* Mo₄NbW₅ (No. 123), (1 1 0) slab, 6.7 Å film: hybrid DFT (HSE06) (remark: doubtful: it includes the strain energy of another functional's geometry) γ_surf 3.6 J/m^2
* Cl₆Rb₂Te (No. 87), (1 0 1) slab, 17.7 Å film: WC (remark: doubtful: it includes the strain energy of another functional's geometry) γ_surf 0.0 J/m^2
* orthorhombic O₃SnSr (No. 62), (0 0 1) slab, 11.4 Å film: MACE-MPA-0 (machine-learned potential) γ_surf 1.1 J/m^2
* Pd5Ni4 (Immm), (001) surface, 10.8 Å film: DFT (PBEsol) γ_surf 2.3 J/m^2
* Mg5Zn4Al4 (I4/m), (101) surface, 7.6 Å film: DFT (r2SCAN) γ_surf 0.9 J/m^2
* CaIrPtSi₂ (No. 129), (1 0 0) slab, 4.1 Å film: r²SCAN+SOC γ_surf 1.5 J/m^2
* F₄K₂Zn (No. 139), (1 0 0) slab, 10.2 Å film: r²SCAN+D3(BJ) γ_surf 0.5 J/m^2
* AuMgSb (No. 216), (1 1 0) slab, 11.4 Å film: hybrid DFT (HSE06) (remark: doubtful: it includes the strain energy of another functional's geometry) γ_surf 0.7 J/m^2
* AuCu₄ (No. 139), (1 0 1) slab, 10.7 Å film: DFT (r2SCAN) γ_surf 1.4 J/m^2 [experiment: Cu0.8Au0.2 (alloy): mean surface energy 1.16 J/m² (1123 K)]
* AgBaSn (No. 129), (1 0 0) slab, 7.3 Å film: hybrid DFT (HSE06) (remark: doubtful: it includes the strain energy of another functional's geometry) γ_surf 0.6 J/m^2
* half-Heusler NiSbTi, (1 1 0) slab, 6.2 Å film: DFT (PBEsol) γ_surf 1.3 J/m^2
* CoPt2Ni4 (R3m), (11-20) surface, 3.9 Å film: DFT (r2SCAN) γ_surf 2.2 J/m^2